Simulation summary

bare α-Al2O3(0001), surface O atom (bonded to 3 Al, and to S of the adsorbate; 0.1 Å below the adsorbate-free surface's top heavy atom) beside reacted SF4 (split into F3S (on O) and F (on Al)), coverage 0.73 per nm² by r2SCAN on r2SCAN+rVV10 geometries (remark: other products may be lower) -> Bader charge of O (ground state) -1.49 e, Bader charge of O (with the core hole, counting its charge) -0.90 e
monoclinic HfO2 in P21/c, Ca on Hf's site next to S on O's site, charge 0, on the O site with 3 Hf at 2.04 to 2.14 Å by r²SCAN -> Bader charge of O (one atom 1.8 Å from the defect's centre) -1.19 e, Bader charge of O (one atom 2.3 Å from the defect's centre, the lower in value of 2 sorts there) -1.36 e, Bader charge of O (one atom 2.3 Å from the defect's centre, the higher in value of 2 sorts there) -1.29 e, Bader charge of Hf (mean over 2 atoms 2.6 Å from the defect's centre) 2.56 e, Bader charge of O (one atom 3.0 Å from the defect's centre) -1.34 e, Bader charge of O (mean over 2 atoms 3.2 Å from the defect's centre) -1.32 e